Computed values

## Ag1 Au1 La2 (space group R3m)
HSE06 results
lowest ω_opt(Γ) (< 0 if imaginary): 49.45 1/cm

## Hf3 Nb1 Pd8 (space group C2/m), lattice fixed to that of NbV₃Pd₈
PBEsol results
average nearest-neighbor distance: 2.686 Å
⟨d⟩ from the Hf site to its 12 NNs: 2.725 Å

## Hf1 S1 Se7 Sn3 (space group P3m1)
rVV10 results
calculated minimum direct energy gap: 0.724 eV

## BeZn4S5 (space group I-4m2)
HISS results
θ_D from the mean sound velocity: 414.4 K

## Li3 Zn1 (space group P-6m2)
PBEsol results
density of states within about 0.2 eV of the Fermi energy: 0.379 states/eV per atom
mean Fermi velocity ⟨v_F⟩: 8.150 10⁵ m/s
orientationally averaged unscreened plasma frequency: 6.984 eV
ħω_p,ab: 7.335 eV
bare c-axis plasma frequency ω_p,c: 6.224 eV
directionally averaged resistivity–mean free path product: 9.449 10⁻¹⁶ Ω m²

## B1 Cu2 In1 Te4 (space group I-4)
PBEsol results
remark: doubtful
effective mass of electrons: 0.38 m_e

## Cd2 Te5 Zn3 (space group I-4m2)
PBEsol results
remark: doubtful
average electronic part of the relative permittivity: 9.112
direction-averaged lattice contribution to the thermal conductivity at 300 K: 5.604 W/(m·K)
in-plane (⊥ c) lattice thermal conductivity at 300 K: 6.314 W/(m·K)
directionally averaged lattice thermal conductivity at 300 K without isotope scattering: 5.720 W/(m·K)
zero-frequency electronic refractive index (directional average): 3.019

## Al4 B1 Ga1 N6 (space group Cm)
r²SCAN results
E_f: -1.26 eV/atom

## C4 Ge2 Si5 Sn1 (space group P3m1)
vdW-DF-cx results
calculated bandgap: 0.00 eV

## CH5NO2 (space group Pc)
r2SCAN+D3(BJ) results
remark: without LO-TO splitting
ω_max(Γ): 3244 1/cm

## Pd1 Sn3 Y2 (space group Cm)
HSE06 results
remark: doubtful: it includes the strain energy of another functional's geometry
E_f: -0.81 eV/atom

## Hf1 Se2 Sn1 Te2 (space group C2/m)
HSE06 results
density of states within about 0.2 eV of the Fermi energy: 0.312 states/eV per atom